| crystal | space group | system | theory | remark | result |
|---|---|---|---|---|---|
| Si3P4 | I-43d | - | DFT-r2SCAN | doubtful | density of states within about 0.4 eV of the Fermi level 0.206 states/eV per atom |
| InAgO | Pma2 | - | optB88-vdW | - | density of states within about 0.4 eV of the Fermi level 0.126 states/eV per atom |
| TaNb2Co3 | P4/mmm | moments aligned ferromagnetically | DFT (LDA) | - | density of states within about 0.4 eV of the Fermi level 1.625 states/eV per atom; largest spin moment on one atom 0.003 μB |
| ScAl2B3N6 | P-6m2 | - | rVV10 | - | density of states within about 0.4 eV of the Fermi level 0.125 states/eV per atom |
| mercury selenide | P3_121 | in the unit cell of HgS | DFT-PBEsol | - | density of states within about 0.4 eV of the Fermi level 0.379 states/eV per atom |
| WVN2 | C2/c | - | DFT-r2SCAN | - | density of states within about 0.4 eV of the Fermi level 0.457 states/eV per atom |
| thiospinel CuTi2S4 | - | biaxially strained by -2% in the (001) plane | DFT-r2SCAN | doubtful | density of states within about 0.4 eV of the Fermi level 0.447 states/eV per atom |
| PbRu3O8 | Cmmm | biaxially strained by -0.5% in the (001) plane | DFT-PBEsol | - | density of states within about 0.4 eV of the Fermi level 0.576 states/eV per atom |
| Ti3B2Si | P63/mmc | - | DFT-PBEsol | - | density of states within about 0.4 eV of the Fermi level 0.565 states/eV per atom |
| W6Cr7 | R-3m | under biaxial strain of +1.5% in the (0001) plane, other dimensions fixed | SCAN | doubtful: the average over energy may be far from the value at the Fermi level itself, and can even change the other way | density of states within about 0.4 eV of the Fermi level 1.000 states/eV per atom |
| CrN | I4/mmm | - | DFT-r2SCAN | doubtful | density of states within about 0.4 eV of the Fermi level 0.107 states/eV per atom |
| Ta2HfSnS4 | P-6m2 | - | DFT-PBE | - | density of states within about 0.4 eV of the Fermi level 0.486 states/eV per atom |
| spinel FeNi2S4 | - | - | WC | - | density of states within about 0.4 eV of the Fermi level 0.540 states/eV per atom |
| TaHf7Si8 | Pmmm | - | DFT-PBEsol | - | density of states within about 0.4 eV of the Fermi level 0.498 states/eV per atom |
| TaW3Mo2N6 | P3m1 | - | DFT-PBEsol | - | density of states within about 0.4 eV of the Fermi level 0.488 states/eV per atom |
| TaTiN2 | P-6 | - | DFT-PBE | - | density of states within about 0.4 eV of the Fermi level 0.362 states/eV per atom |
| PtNi3Ge4 | Pmc21 | +1.5% uniaxial strain along [100] | DFT (LDA) | - | density of states within about 0.4 eV of the Fermi level 0.296 states/eV per atom; uniaxial stress, positive in tension 1.625 GPa |
| GeSi14C | P3m1 | - | GFN1-xTB (tight binding) | - | density of states within about 0.4 eV of the Fermi level 0.094 states/eV per atom |
| NbW3S7Se | Pm | - | vdW-DF2 | doubtful | density of states within about 0.4 eV of the Fermi level 0.236 states/eV per atom |
| Ta2NbWO8 | Imm2 | biaxially strained by +1.6% in the (001) plane | DFT-r2SCAN | - | density of states within about 0.4 eV of the Fermi level 0.365 states/eV per atom |
| TiCo2Ta | P4/mmm | - | DFT (LDA) | - | density of states within about 0.4 eV of the Fermi level 1.369 states/eV per atom; largest spin moment on one atom 0.388 μB |
| RuZrMo4N6 | P3m1 | -1% [1-100] uniaxial strain | DFT-PBEsol | - | density of states within about 0.4 eV of the Fermi level 0.547 states/eV per atom |
| MnP-type palladium monogermanide | - | - | DFT-PBEsol | - | density of states within about 0.4 eV of the Fermi level 0.288 states/eV per atom |
| Zr2Ni8AgGa | R3m | biaxially strained by -3% in the (0001) plane | DFT-PBEsol | - | density of states within about 0.4 eV of the Fermi level 0.749 states/eV per atom |